Relaxed structures from a DFT study of interstitial O near the interface of Hf0.5Zr0.5O2/SiO2 on Si(001)

They can include metastable forms and reference structures, such as a clean host or a free molecule. Learned potentials proposed many of the starting structures, and made any amorphous part.

A periodic cell (H4Hf17O130Si122Zr16), relaxed in r2SCAN:
289
Lattice="10.8885 0 0 0 10.8885 0 1.0861 -0.355 38.0228" pbc="T T T"
O 2.866 2.759 0.14
O 8.333 8.142 0.195
Si 4.047 3.884 0.28
Si 9.477 9.297 0.256
Si 1.607 1.759 0.417
Si 2.024 7.08 0.379
Si 4.122 9.419 0.423
Si 7.22 6.996 0.497
Si 7.527 1.829 0.569
Si 9.2 3.611 0.602
Si 0.26 8.181 1.543
Si 2.845 0.084 1.62
Si 8.504 0.052 1.713
Si 5.691 2.816 1.654
Si 3.05 5.495 1.722
Si 5.654 8.225 1.745
Si 8.33 5.417 1.803
Si 0.12 2.797 1.853
Si 4.289 1.414 2.982
Si 9.805 6.83 3.005
Si 1.547 9.565 3.005
Si 7.053 9.608 3.049
Si 1.58 4.191 3.074
Si 4.363 6.837 3.135
Si 9.802 1.329 3.197
Si 6.945 4.138 3.164
Si 5.649 0.064 4.391
Si 8.369 2.741 4.448
Si 2.948 2.776 4.385
Si 0.237 5.526 4.449
Si 2.932 8.225 4.395
Si 8.424 8.207 4.377
Si 0.276 -0.014 4.501
Si 5.668 5.505 4.544
Si 1.625 1.412 5.8
Si 7 1.401 5.793
Si 4.271 4.121 5.814
Si 9.754 4.129 5.786
Si 1.591 6.882 5.796
Si 7.079 6.88 5.817
Si 9.755 9.538 5.808
Si 4.304 9.582 5.775
Si 8.381 0.038 7.129
Si 0.235 2.768 7.149
Si 2.969 0.059 7.174
Si 5.659 2.774 7.152
Si 2.934 5.513 7.154
Si 8.42 5.498 7.175
Si 0.229 8.199 7.178
Si 5.68 8.234 7.156
Si 4.333 1.424 8.537
Si 9.733 1.403 8.496
Si 7.02 4.139 8.508
Si 1.582 4.159 8.514
Si 4.316 6.853 8.52
Si 1.591 9.567 8.52
Si 7.05 9.588 8.525
Si 9.773 6.85 8.561
Si 11.068 0.011 9.849
Si 5.713 0.074 9.884
Si 2.98 2.832 9.858
Si 8.374 2.776 9.863
Si 5.682 5.499 9.893
Si 11.131 5.492 9.92
Si 2.97 8.221 9.892
Si 8.39 8.216 9.902
Si 1.576 1.421 11.075
Si 9.706 4.145 11.232
Si 4.385 9.579 11.223
Si 7.036 1.44 11.282
Si 4.34 4.165 11.299
Si 1.609 6.867 11.278
Si 7.028 6.861 11.273
Si 9.718 9.57 11.303
Si 2.975 0.122 12.401
Si 11.091 2.703 12.442
Si 11.109 8.202 12.649
Si 8.336 0.052 12.676
Si 5.699 2.796 12.685
Si 8.376 5.515 12.651
Si 3.021 5.577 12.668
Si 5.729 8.243 12.678
Si 1.576 4.069 13.724
Si 1.693 9.644 13.761
Si 4.267 1.375 13.912
Si 9.809 1.368 13.922
Si 7.044 4.163 14.086
Si 9.785 6.82 14.06
Si 4.343 6.98 14.123
Si 6.955 9.686 14.164
Si 2.627 2.535 15.08
Si 11.004 5.158 15.119
Si 0.558 0.213 15.164
Si 8.76 2.98 15.217
Si 3.291 8.823 15.253
Si 5.047 10.513 15.266
Si 5.938 5.81 15.421
O 7.946 9.12 15.379
O 1.563 1.417 15.63
O 9.896 4.069 15.723
Si 8.504 7.67 15.911
O 7.184 6.704 16.018
H 0.914 5.769 16.205
O 3.098 3.302 16.431
O 8.199 2.18 16.53
O 11.166 10.271 16.557
H 5.362 0.083 16.65
O 2.468 8.678 16.698
O 5.089 5.409 16.757
Si 1.227 9.354 17.525
O 6.515 3.58 17.891
Si 7.867 2.698 18.028
Si 2.615 3.317 17.975
O 10.041 5.828 17.989
O 1.09 3.908 18.089
Si 5.314 4.631 18.15
Si 9.705 7.42 18.093
O 11.128 8.213 18.106
O 2.68 1.821 18.566
O 9.249 3.4 18.553
O 3.848 4.136 18.672
Si 10.528 4.426 18.658
O 1.873 10.208 18.739
O 7.397 1.496 18.976
O 5.919 5.57 19.322
Si 2.041 0.719 19.547
O 8.962 7.7 19.562
O 11.447 1.279 19.926
O 6.63 10.071 19.982
O 10.773 4.713 20.222
Si 7.505 0.539 20.261
O 9.105 0.253 20.414
Si 6.376 5.195 20.831
O 2.914 0.548 20.891
Si 10.357 1.018 21.066
O 7.831 4.553 21.081
Si 9.201 7.985 21.157
Hf 5.992 8.801 21.327
O 5.302 4.141 21.476
O 6.36 6.671 21.525
O 10.41 8.926 21.475
O 7.073 1.197 21.663
O 3.277 5.736 21.699
Zr 9.735 4.464 21.824
O 10.01 2.399 21.91
O 4.138 8.226 21.921
O 7.878 8.589 22.006
O 9.338 6.599 22.052
O 2.864 3.123 22.192
Si 3.906 4.342 22.232
O 1.547 7.643 22.177
O 10.971 0.249 22.36
Si 3.022 7.159 22.406
O 5.394 10.273 22.596
Hf 3.146 1.022 22.8
Zr 0.666 9.194 23.107
O 11.312 4.79 23.167
Zr 7.604 6.645 23.348
O 2.553 9.949 23.297
Hf 6.581 0.849 23.56
O 4.898 1.936 23.598
O 1.581 1.795 23.743
O 6.472 5.018 23.846
O 3.848 4.572 23.892
Hf 10.424 1.527 23.973
O 8.406 1.965 24.025
O 8.868 4.872 23.951
O 3.345 7.178 24.079
O 5.882 7.615 24.076
Hf 1.848 3.805 24.201
Zr 4.427 9.187 24.151
O 11.48 7.813 24.701
Zr 10.44 6.005 24.783
O 8.738 7.458 24.825
O 10.617 10.615 24.786
O 6.245 10.147 24.914
Hf 5.042 5.924 25.016
O 3.705 0.316 25.085
Zr 7.519 3.613 25.055
O 10.989 3.064 25.288
O 1.402 5.454 25.504
O 6.579 1.673 25.572
Zr 4.54 2.205 25.766
O 2.694 2.997 25.942
O 5.59 4.023 25.963
Hf 2.151 7.303 26.054
O 3.707 8.75 26.071
O 6.71 6.268 26.354
O 3.775 6.033 26.557
O 8.62 9.738 26.578
O 9.786 5.982 26.66
Hf 8.303 7.576 26.832
Hf 10.525 10.427 26.832
Zr 6.817 10.628 26.801
O 1.453 0.773 26.91
O 1.264 9.107 26.916
O 7.998 3.738 26.961
Zr 3.019 10.46 26.951
O 9.929 1.458 27.105
Hf 0.92 2.713 27.197
O 4.71 0.866 27.387
O 6.511 8.782 27.617
Zr 6.495 4.917 27.938
O 1.882 6.855 28.093
O 9.955 7.913 28.1
O 7.282 1.125 28.235
O 10.389 3.912 28.259
O 2.239 3.746 28.384
Hf 8.876 2.496 28.453
O 4.9 3.639 28.481
Zr 3.351 5.458 28.551
O 8.021 6.168 28.604
Hf 9.953 5.852 28.823
O 5.208 6.39 28.916
O 2.771 9.69 28.939
O 10.605 10.324 28.929
Zr 11.709 8.504 29.049
Zr 5.606 1.868 29.264
O 0.902 1.856 29.425
O 7.291 3.46 29.467
Hf 5.773 8.319 29.457
O 5.405 10.456 29.71
O 3.723 1.486 29.953
O 11.068 6.922 30.199
O 9.246 1.868 30.347
Hf 2.345 2.944 30.278
O 2.901 5.08 30.447
O 7.38 8.199 30.455
Hf 3.599 10.346 30.585
Zr 10.88 0.479 30.664
O 9.542 4.671 30.802
O 4.411 8.46 30.966
O 0.913 9.355 30.972
O 5.833 2.509 31.322
Zr 7.912 3.247 31.484
O 1.97 0.859 31.682
O 1.039 3.675 31.722
Si 10.571 4.503 32.028
Si 7.71 8.412 32.021
O 3.488 3.354 32.155
O 7.077 4.957 32.157
Hf 11.165 7.859 32.224
O 2.396 7.208 32.337
O 9.173 7.856 32.286
O 9.878 0.112 32.389
O 7.463 9.961 32.391
Si 4.829 2.594 32.604
Zr 2.511 5.171 32.559
O 7.789 1.71 32.726
O 11.22 5.811 32.708
O 3.216 9.836 32.77
O 6.504 7.607 32.853
Si 8.399 0.251 33.022
O 4.278 1.11 32.993
O 4.735 5.952 33.048
Hf 4.061 7.954 33.032
Si 2.761 0.475 33.074
O 9.757 3.599 33.143
Si 6.383 5.955 33.189
O 5.44 3.328 33.928
O 11.205 8.722 34.01
O 1.939 0.783 34.397
O 2.433 5.225 34.522
O 8.242 0.073 34.644
O 7.198 5.847 34.599
Si 9.985 3.449 34.803
O 3.414 7.644 34.895
O 11.511 2.889 35.143
O 8.79 2.521 35.333
O 9.267 7.481 35.328
O 3.487 2.562 35.411
O 9.646 4.923 35.362
Si 10.761 8.159 35.447
Si 1.961 1.965 35.52
Si 5.114 2.821 35.46
Si 2.448 6.488 35.537
O 6.197 1.594 35.619
Si 8.498 6.073 35.56
Si 7.808 1.261 35.651
O 11.828 7.006 35.834
O 5.444 3.839 36.694
O 10.813 9.256 36.677
O 1.875 1.289 36.993
O 2.89 5.927 36.998
O 7.886 6.015 37.065
O 8.165 0.814 37.153
H 5.859 9.638 37.237
H 10.771 3.682 37.296
O 4.126 7.93 37.965

A periodic cell (H8Hf34O261Si244Zr32), relaxed in HSE06:
579
Lattice="10.8885 10.8885 0 -10.8885 10.8885 0 1.0861 -0.355 38.0228" pbc="T T T"
O -2.575 8.126 0.213
O -8.044 13.628 0.159
O 2.846 13.626 0.159
O -2.576 19.014 0.214
Si -1.431 9.277 0.265
Si -6.865 14.748 0.292
Si 4.024 14.749 0.292
Si -1.431 20.164 0.267
Si 1.588 1.737 0.422
Si 2.002 7.065 0.38
Si -6.793 9.403 0.428
Si 4.099 9.403 0.433
Si 1.589 12.625 0.422
Si 2 17.952 0.379
Si -3.688 6.982 0.5
Si -3.689 17.87 0.502
Si -1.719 3.585 0.622
Si -3.389 12.697 0.581
Si 7.5 12.696 0.585
Si -1.719 14.475 0.62
Si 0.237 8.16 1.548
Si 0.236 19.047 1.549
Si -8.068 10.955 1.625
Si 2.821 10.955 1.628
Si 3.02 5.472 1.721
Si -5.262 8.205 1.742
Si 5.628 8.203 1.748
Si -2.413 10.918 1.714
Si 8.476 10.915 1.719
Si -5.225 13.681 1.663
Si 5.663 13.681 1.665
Si 3.019 16.361 1.721
Si -2.584 5.398 1.806
Si -2.585 16.286 1.807
Si 0.094 2.773 1.856
Si 0.093 13.662 1.854
Si -1.11 6.81 2.997
Si -9.371 9.548 2.998
Si 1.517 9.547 3
Si -3.867 9.589 3.039
Si 7.024 9.584 3.048
Si -6.628 12.282 2.979
Si 4.26 12.282 2.982
Si -1.111 17.697 2.998
Si 1.55 4.172 3.067
Si -6.557 6.817 3.124
Si 4.332 6.814 3.128
Si 1.547 15.061 3.066
Si -1.114 1.306 3.193
Si -3.975 4.123 3.16
Si -1.117 12.195 3.19
Si -3.976 15.01 3.159
Si -2.55 2.724 4.434
Si 2.918 2.755 4.375
Si 0.204 5.504 4.437
Si -7.988 8.206 4.382
Si -2.497 8.186 4.36
Si 2.9 8.204 4.383
Si -5.271 10.931 4.378
Si 5.619 10.93 4.382
Si -2.553 13.61 4.434
Si 2.914 13.645 4.375
Si 0.201 16.391 4.439
Si -2.494 19.067 4.37
Si -5.257 5.486 4.533
Si 5.631 5.481 4.537
Si -10.642 10.851 4.495
Si 0.242 10.851 4.492
Si 1.595 1.39 5.782
Si -1.168 4.111 5.766
Si 4.238 4.096 5.801
Si -3.846 6.865 5.791
Si 1.556 6.86 5.777
Si 7.044 6.851 5.801
Si -1.17 9.514 5.789
Si 9.723 9.514 5.792
Si -6.618 9.564 5.754
Si 4.271 9.56 5.756
Si -3.924 12.267 5.774
Si 1.587 12.279 5.78
Si 6.968 12.27 5.774
Si -1.172 14.996 5.768
Si 4.234 14.991 5.795
Si 1.554 17.751 5.775
Si 0.203 2.748 7.123
Si -2.507 5.485 7.142
Si 2.897 5.487 7.133
Si -5.245 8.214 7.13
Si 5.646 8.208 7.131
Si -2.546 10.901 7.106
Si 2.931 10.925 7.147
Si 8.349 10.904 7.106
Si -5.266 13.631 7.136
Si 0.194 13.635 7.127
Si 5.621 13.641 7.127
Si 2.893 16.38 7.13
Si 0.188 8.175 7.155
Si -7.949 10.926 7.156
Si -2.511 16.352 7.161
Si 0.193 19.064 7.161
Si -1.186 1.385 8.46
Si -3.91 4.131 8.462
Si 1.547 4.132 8.488
Si -6.617 6.838 8.481
Si -1.157 6.826 8.533
Si 4.281 6.826 8.486
Si 1.548 9.549 8.483
Si -9.333 9.551 8.49
Si -3.881 9.566 8.498
Si 7.009 9.567 8.492
Si -6.589 12.285 8.524
Si -1.198 12.269 8.464
Si 4.288 12.293 8.504
Si -3.905 14.985 8.492
Si 1.538 15.026 8.482
Si -1.161 17.713 8.53
Si -2.55 2.773 9.8
Si 2.938 2.803 9.839
Si -5.261 5.477 9.844
Si 2.927 8.2 9.839
Si 0.14 10.885 9.81
Si 5.668 10.942 9.843
Si 11.041 10.89 9.818
Si 2.93 13.695 9.825
Si 0.201 5.462 9.884
Si 5.634 5.46 9.856
Si -7.959 8.203 9.856
Si -2.541 8.194 9.871
Si 8.349 8.197 9.868
Si -5.213 10.928 9.873
Si -2.56 13.612 9.853
Si 0.19 16.351 9.885
Si 1.525 12.29 11.048
Si 1.544 1.396 11.07
Si -1.215 4.104 11.189
Si -3.918 6.833 11.213
Si 1.576 6.841 11.217
Si 6.978 6.829 11.209
Si -6.552 9.547 11.2
Si 4.323 9.561 11.167
Si 9.678 9.57 11.249
Si 6.992 12.343 11.198
Si -1.223 14.99 11.193
Si 4.285 15.035 11.25
Si 1.552 17.742 11.219
Si 4.3 4.127 11.273
Si -1.205 9.557 11.254
Si -3.882 12.265 11.291
Si 0.158 2.669 12.433
Si -7.944 10.985 12.4
Si 2.921 10.99 12.368
Si 0.153 13.557 12.43
Si -2.569 5.477 12.566
Si 2.957 5.542 12.616
Si -5.221 8.191 12.633
Si 0.194 8.19 12.566
Si 5.648 8.199 12.589
Si 8.295 10.977 12.578
Si 5.651 13.666 12.623
Si -2.568 16.362 12.577
Si 2.938 16.435 12.601
Si 0.185 19.091 12.588
Si -2.574 10.866 12.695
Si -5.234 13.637 12.664
Si 1.518 4.059 13.705
Si 1.635 9.623 13.73
Si 1.513 14.95 13.698
Si -9.236 9.616 13.751
Si -1.178 6.831 13.92
Si -6.637 12.214 13.925
Si -1.12 12.224 13.929
Si 9.767 12.218 13.92
Si 4.207 12.272 13.856
Si -1.155 17.686 13.934
Si 6.847 9.724 13.957
Si -3.89 15.025 14.032
Si 6.997 15.021 14.018
Si -6.646 6.929 14.051
Si 4.257 6.953 14.054
Si -3.896 9.491 14.149
Si 2.593 2.525 15.071
Si 0.026 5.195 15.055
O 7.901 9.193 15.111
Si 2.595 13.437 15.052
Si 0.042 16.062 15.064
Si 0.538 0.179 15.18
Si -2.175 2.975 15.182
Si -7.611 8.787 15.212
Si 3.254 8.813 15.198
Si -5.802 10.419 15.221
Si 4.993 10.506 15.163
Si 0.547 11.091 15.165
Si -2.177 13.867 15.197
Si -5.045 5.769 15.32
Si 5.871 5.801 15.324
Si -2.66 7.854 15.466
O 1.521 1.413 15.606
O 1.547 12.306 15.588
Si -2.501 18.625 15.611
O -1.069 4.102 15.653
O -1.065 14.985 15.673
O -3.843 6.778 15.761
O 7.077 6.802 15.766
H 0.805 5.822 16.145
H 0.821 16.686 16.155
O 3.044 3.334 16.405
O 3.079 14.189 16.407
H 5.384 10.916 16.541
O -2.715 13.097 16.534
O 8.183 13.094 16.521
O 0.322 10.278 16.575
H -5.526 10.846 16.623
O 0.333 21.122 16.585
O 5.154 5.426 16.737
O 2.493 8.687 16.676
O 5.138 16.278 16.738
O 2.518 19.552 16.689
O -1.989 8.098 16.955
O -1.869 18.821 17.087
Si 1.287 9.377 17.538
Si 1.33 20.264 17.557
O 6.513 14.442 17.934
O -4.372 14.475 17.938
Si 2.603 3.412 17.958
O -0.856 5.929 18.003
Si -3.004 13.617 18.038
Si 7.893 13.606 18.026
Si 2.64 14.216 17.962
O 1.088 4.022 18.086
Si 5.341 4.675 18.144
O 1.119 14.792 18.112
Si 5.341 15.527 18.145
O -0.685 16.76 18.109
Si -1.102 7.519 18.196
O 0.337 8.252 18.2
Si -0.961 18.332 18.321
O 0.434 19.144 18.304
O -1.632 3.48 18.501
O -1.623 14.346 18.521
O 3.848 4.232 18.624
O 2.721 12.734 18.573
O -8.209 12.828 18.589
O 3.865 15.051 18.641
Si -0.372 4.517 18.651
O 1.958 10.243 18.729
O -8.864 10.298 18.687
Si -0.31 15.308 18.712
O -3.42 12.412 19.004
O 7.506 12.393 18.995
O -4.947 5.574 19.323
O 5.946 5.596 19.332
Si -8.794 11.675 19.536
O -1.857 7.766 19.638
Si 2.087 11.632 19.553
O -1.767 18.58 19.726
O 0.585 1.263 19.914
O 0.595 12.165 19.938
O -4.215 10.101 20.008
O 6.697 10.085 20.015
O -0.158 4.758 20.226
Si 7.562 11.445 20.289
Si -3.34 11.452 20.288
O -0.102 15.518 20.29
O 9.153 11.147 20.493
O -1.743 11.158 20.463
Si -4.503 5.214 20.84
Si -4.497 16.107 20.845
O -7.924 11.509 20.88
O 2.954 11.473 20.9
Si -0.469 1.037 21.09
O -3.055 4.571 21.119
Si -0.481 11.918 21.094
O -3.043 15.476 21.12
Si -1.669 8.008 21.236
Hf -4.875 8.818 21.333
Hf 6.025 8.81 21.342
Si -1.645 18.876 21.312
O -4.513 6.689 21.531
O -5.584 15.066 21.484
O 5.292 15.074 21.487
O 6.375 6.683 21.554
O -0.489 8.957 21.606
O 3.286 5.78 21.723
O -3.787 12.11 21.684
O 7.095 12.112 21.674
O 3.264 16.666 21.73
O -0.507 19.871 21.684
Zr -1.151 4.486 21.843
O -0.832 2.424 21.92
O -6.72 8.251 21.939
O -0.854 13.288 21.946
Zr -1.155 15.347 21.879
O 4.176 8.254 21.952
O -1.544 6.606 22.095
O -3.01 8.588 22.051
O 7.879 8.562 22.081
O 2.872 3.172 22.204
Si 3.914 4.385 22.246
O 1.581 7.704 22.198
O 2.871 14.051 22.219
O -1.509 17.481 22.175
O 1.575 18.608 22.21
Si 3.903 15.274 22.251
O 0.2 0.309 22.377
Si 3.046 7.203 22.431
O 0.163 11.171 22.381
Si 3.039 18.096 22.431
O -5.436 10.268 22.627
O 5.459 10.263 22.628
Hf 3.149 11.946 22.811
Hf -7.737 11.959 22.793
O 0.41 4.805 23.191
Zr 0.713 9.235 23.159
O 0.405 15.681 23.21
Zr 0.728 20.146 23.191
O -8.263 9.997 23.318
O 2.607 9.98 23.322
Zr -3.288 6.654 23.369
Zr -3.294 17.53 23.398
Hf -4.289 11.756 23.576
Hf 6.604 11.758 23.57
O -5.991 12.822 23.609
O 4.904 12.822 23.609
O 1.616 1.847 23.776
O 1.602 12.721 23.77
O 3.861 4.605 23.903
O -4.405 5.035 23.877
O 3.858 15.496 23.907
O -4.413 15.91 23.886
Hf -0.43 1.574 23.982
O -2.018 4.892 23.975
Hf -0.438 12.444 23.994
O 8.43 12.886 24.043
O -2.024 15.765 24.009
O 3.361 7.215 24.102
O -4.993 7.624 24.105
O 5.893 7.617 24.124
O -2.466 12.877 24.061
O 3.363 18.11 24.101
Hf 1.863 3.851 24.229
Zr -6.427 9.217 24.181
Zr 4.459 9.212 24.178
Hf 1.862 14.727 24.238
O 0.596 7.842 24.72
O 0.6 18.738 24.735
Zr -0.449 6.038 24.788
O -2.151 7.459 24.837
O -0.245 10.641 24.8
O 10.651 10.66 24.797
Zr -0.448 16.931 24.79
O -4.634 10.175 24.949
O 6.252 10.179 24.949
O -2.154 18.348 24.854
Hf 5.054 16.828 25.045
Hf 5.048 5.932 25.055
O -7.162 11.226 25.146
O 3.722 11.228 25.126
Zr -3.372 14.514 25.092
Zr 7.525 14.522 25.075
O 0.125 3.084 25.311
O 0.13 13.957 25.321
O 1.398 5.494 25.507
O 1.399 16.382 25.509
O -4.312 12.588 25.577
O 6.591 12.593 25.569
Zr -6.347 13.094 25.776
Zr 4.554 13.097 25.77
O 2.716 3.032 25.959
O 2.722 13.907 25.96
O -5.296 14.921 26.001
O 5.601 14.924 25.986
Hf 2.161 7.331 26.074
O -7.174 8.783 26.089
O 3.713 8.783 26.085
Hf 2.166 18.218 26.079
O -4.175 6.285 26.384
O 6.716 6.277 26.39
O 3.768 6.056 26.579
O -2.255 9.762 26.591
O 8.641 9.765 26.592
O 3.775 16.941 26.576
O -1.089 6.009 26.664
O -1.083 16.898 26.67
Hf -2.573 7.59 26.845
Hf -0.344 10.448 26.848
Hf 10.549 10.458 26.848
Zr -4.046 10.648 26.822
Zr 6.847 10.648 26.817
O 1.478 0.793 26.933
Hf 8.317 7.589 26.856
O 1.283 9.13 26.939
O 1.473 11.673 26.93
O 1.283 20.023 26.944
O -2.889 3.762 26.974
Zr -7.852 10.481 26.983
Zr 3.037 10.483 26.973
O -2.893 14.645 26.988
O -0.935 1.483 27.127
O -0.94 12.362 27.13
Hf 0.941 2.731 27.218
Hf 0.94 13.611 27.224
O -6.172 11.802 27.414
O 4.722 11.794 27.4
O -4.355 8.815 27.633
O 6.539 8.816 27.633
Zr -4.379 4.936 27.953
Zr -4.38 15.824 27.965
O 1.906 6.885 28.116
O -0.913 7.929 28.106
O 1.913 17.776 28.118
O -0.916 18.814 28.117
O -3.607 12.04 28.244
O 7.283 12.044 28.239
O -0.488 3.933 28.269
O -0.489 14.815 28.273
O 2.254 3.774 28.399
O 2.254 14.661 28.399
Hf -2.003 13.401 28.467
Hf 8.886 13.408 28.462
O -5.97 14.57 28.535
O 4.922 14.564 28.517
Zr 3.365 5.482 28.57
O -2.853 6.183 28.608
Zr 3.368 16.368 28.567
O -2.852 17.068 28.616
Hf -0.921 5.874 28.824
Hf -0.919 16.757 28.828
O -5.672 6.412 28.921
O 5.214 6.417 28.922
O -0.264 10.337 28.939
O 10.625 10.34 28.936
O -8.11 9.713 28.965
O 2.782 9.713 28.955
Zr 0.832 8.522 29.058
Zr 0.829 19.41 29.06
Zr -5.276 12.786 29.272
Zr 5.614 12.785 29.267
O 0.92 1.875 29.445
O 0.922 12.76 29.442
Hf -5.103 8.341 29.467
Hf 5.783 8.346 29.466
O -3.584 14.357 29.489
O 7.304 14.362 29.482
O -5.474 10.473 29.708
O 5.413 10.476 29.706
O -7.143 12.399 29.973
O 3.745 12.4 29.965
O 0.187 6.944 30.199
O 0.193 17.826 30.2
Hf 2.361 2.968 30.287
O 9.259 12.768 30.346
Hf 2.362 13.855 30.286
O -1.627 12.764 30.351
O 2.904 5.102 30.454
O -3.499 8.221 30.463
O 7.386 8.224 30.463
O 2.911 15.986 30.452
Hf -7.264 10.371 30.599
Hf 3.619 10.372 30.594
Zr 0.002 11.38 30.664
Zr 10.889 11.382 30.663
O -1.332 4.667 30.827
O -1.333 15.553 30.83
O -6.454 8.487 30.983
O 4.431 8.491 30.98
O 0.907 9.366 30.972
O 0.893 20.254 30.973
O -5.037 13.4 31.337
O 5.85 13.405 31.331
Zr -2.963 14.143 31.493
Zr 7.926 14.145 31.488
O 1.973 0.858 31.684
O 1.063 3.693 31.738
O 1.978 11.75 31.682
O 1.064 14.582 31.736
Si -0.299 4.508 32.047
Si -3.162 8.424 32.026
Si 7.725 8.425 32.026
Si -0.299 15.394 32.048
O 3.508 3.384 32.15
O -3.8 4.953 32.173
Hf 0.285 7.871 32.227
O 3.508 14.27 32.151
O -3.801 15.84 32.176
Hf 0.282 18.756 32.228
O 2.412 7.221 32.343
O -1.702 7.866 32.283
O 2.412 18.108 32.343
O -1.705 18.753 32.282
O -3.406 9.97 32.401
O 7.482 9.971 32.403
O -0.997 11.011 32.378
O 9.889 11.018 32.378
Zr 2.523 5.191 32.556
Si -6.055 13.495 32.605
Si 4.836 13.496 32.603
Zr 2.523 16.079 32.555
O 0.353 5.823 32.702
O -3.069 12.61 32.722
O 7.816 12.613 32.719
O 0.353 16.708 32.705
O -7.659 9.85 32.777
O 3.23 9.852 32.777
O -4.361 7.613 32.855
O 6.525 7.614 32.854
O 4.753 5.973 33.049
Hf -6.814 7.965 33.04
Hf 4.074 7.967 33.039
Si -2.468 11.15 33.02
Si 8.418 11.154 33.02
O -6.62 12.016 32.985
O 4.274 12.016 32.984
O 4.755 16.861 33.049
Si -8.129 11.371 33.077
Si 2.764 11.374 33.075
O -1.101 3.607 33.167
Si -4.489 5.965 33.192
Si 6.398 5.965 33.192
O -1.099 14.493 33.169
O -5.458 14.215 33.94
O 5.433 14.216 33.939
O 0.308 8.725 34.017
O 0.305 19.613 34.018
O 1.934 0.79 34.394
O 1.936 11.682 34.391
O 2.449 5.243 34.511
O 2.45 16.13 34.509
O -3.682 5.855 34.602
O -2.628 10.972 34.641
O 8.26 10.975 34.641
O -3.684 16.745 34.604
Si -0.889 3.449 34.824
Si -0.89 14.337 34.825
O 3.43 7.653 34.901
O 3.429 18.54 34.901
O 0.632 2.89 35.173
O 0.632 13.779 35.175
O -1.613 7.471 35.339
O -2.082 13.404 35.345
O 8.806 13.407 35.344
O -1.615 18.359 35.341
O 3.489 2.542 35.425
O -1.243 4.918 35.383
O 3.491 13.432 35.424
O -1.247 15.805 35.384
Si 1.963 1.954 35.532
Si 2.46 6.498 35.531
Si -0.125 8.156 35.452
Si 1.965 12.844 35.532
Si -5.776 13.694 35.467
Si 5.114 13.697 35.466
Si 2.459 17.384 35.531
Si -0.126 19.043 35.453
Si -2.388 6.071 35.57
O -4.681 12.479 35.608
O 6.208 12.482 35.61
Si -2.391 16.959 35.571
Si -3.071 12.15 35.651
Si 7.818 12.153 35.653
O 0.954 7.015 35.825
O 0.953 17.901 35.823
O -0.084 9.238 36.693
O -5.455 14.698 36.712
O 5.433 14.7 36.712
O -0.084 20.124 36.695
O 1.875 1.262 36.994
O 2.884 5.928 36.992
O 1.879 12.15 36.992
O 2.882 16.814 36.992
O -3.014 6.012 37.066
O -3.016 16.901 37.068
H -5.065 9.621 37.238
H 5.83 9.622 37.245
O -2.738 11.702 37.156
O 8.153 11.704 37.156
H -0.157 3.651 37.312
H -0.156 14.544 37.312
O -6.795 7.921 37.982
O 4.098 7.92 37.985
